{"formula": "orthorhombic YInO₃(001) surface", "case": "slab thickness = 8.2 Å", "xc": "r2SCAN meta-GGA", "ionisation energy [eV]": 6.1}
{"formula": "Ba1 Li2 Si1 Te4(100) surface", "sg": "I4̄2m, tetragonal", "case": "slab thickness = 15.0 Å", "xc": "SOGGA", "ionisation energy [eV]": 5.3}
{"formula": "Ga3NP2", "sg": "Imm2", "case": "(010) surface, 5.5 Å film", "xc": "HSEsol", "ionisation energy [eV]": 6.1}
{"formula": "Au1 C2 Rb1(110) surface", "sg": "P4/mmm, tetragonal", "case": "slab thickness = 12.6 Å", "xc": "DFT-LDA", "ionisation energy [eV]": 4.9}
{"formula": "MgCd3STe3", "sg": "P3m1", "case": "(11-20) surface, 11.1 Å film", "xc": "N12-SX", "ionisation energy [eV]": 5.6}
{"formula": "Cs2PbCl2Br2", "sg": "I4/mmm", "case": "(100) surface, 5.6 Å film", "xc": "DFT-LDA", "ionisation energy [eV]": 5.7}
{"formula": "Hf1 O4 Zr1(110) surface", "sg": "I4₁/amd, tetragonal", "case": "slab thickness = 3.6 Å", "xc": "r2SCAN meta-GGA", "ionisation energy [eV]": 6.1}
{"formula": "I3 Np1(0001) surface", "sg": "P6₃/m, hexagonal", "case": "slab thickness = 9.1 Å", "xc": "HSE06 hybrid DFT", "remark": "not the ground state", "ionisation energy [eV]": 6.5}